Simulation summary

compound & space group & case & functional & result \\
\hline
HfNbN2 (hafnium niobium nitride) & P-1 & - & r2SCAN & lattice constant a 3.147 Å; unit-cell parameter b 5.433 Å; cell length c 5.597 Å; ρ_calc 11.07 g/cc; mean nearest-neighbour distance 2.190 Å \\
GaAl5As6 (gallium aluminum arsenide) & Pmm2 & -1% uniaxial strain along [010] & PBEsol & lattice constant a 4.018 Å; unit-cell parameter b 11.94 Å; cell length c 5.698 Å; ρ_calc 3.974 g/cc; mean nearest-neighbour distance 2.451 Å; min. As–1NN distance 2.449 Å \\